Calculated properties

Within LAK, V2GaC [R-3m] is found to have an energy of formation of -0.49 eV per atom.
Within DFT (PBEsol), rhombohedral AlZnAsS [R3m] is found to have an energy of formation of -0.62 eV per atom.
hexagonal Zn3AgLa2 [P-6m2] was studied in DFT (PBEsol), where its energy of formation equals -0.31 eV per atom.
hexagonal CrCoN2 [P63mc] was studied in HSE06 hybrid DFT (remark: doubtful: a missing or small moment may come from starting with too little spin, or none), where its energy of formation equals 0.35 eV per atom.
Within optB88-vdW, rhombohedral Al5N2P2As [R3m] (remark: doubtful: it includes the strain energy of another functional's geometry) is found to have an energy of formation of -0.73 eV per atom.
Within PET-OMAD-S (machine-learned potential), tetragonal Pd4Zr3Sb4 [I-42m] is found to have an energy of formation of -0.74 eV per atom.
Within TPSS, tetragonal AuPt2Mo [P4/mmm] (remark: doubtful: it includes the strain energy of another functional's geometry) is found to have an energy of formation of -0.23 eV per atom.
orthorhombic Mo3AlV4 [Fmmm] was studied in SevenNet-0 (machine-learned potential), where its energy of formation equals -0.04 eV per atom.
orthorhombic Al3Cu2PtIr2 [Cmm2] was studied in PET-MAD-S 1.6 (machine-learned potential), where its energy of formation equals -0.55 eV per atom.
cubic SrGeCl6 [Fm-3m] was studied in r2SCAN meta-GGA, where its energy of formation equals -1.48 eV per atom.
Within LAK, cubic ordered Rb0.5K0.5Br [Fm-3m] is found to have an energy of formation of -2.08 eV per atom.
Within PET-OMAD-S (machine-learned potential), TiPdAu [I4mm] is found to have an energy of formation of -0.63 eV per atom.
orthorhombic TlPd5 [Cmmm] was studied in DFT (PBEsol), where its energy of formation equals -0.15 eV per atom.
WMoPtAl [F-43m] was studied in MACE-MPA-0 (machine-learned potential), where its energy of formation equals -0.17 eV per atom.
Within PBEsol+D3(BJ), orthorhombic Ga6CuCdCa2 [C222] is found to have an energy of formation of -0.41 eV per atom.
Sr2SnO2S2 [C2/m] was studied in WC (remark: doubtful: it includes the strain energy of another functional's geometry), where its energy of formation equals -1.98 eV per atom.